Computed values

optB88-vdW//rev-vdW-DF2 run on HCOOH adsorbed on Ru(0001) precovered with 3.1 Me-amd per nm², 1.59 nm² cell, Me-amd: N,N'-dimethylacetamidinate (remark: the same calculation in rev-vdW-DF2 missed its lab check on clean surfaces) finished: energy of adsorption (negative = exothermic) = -0.58 eV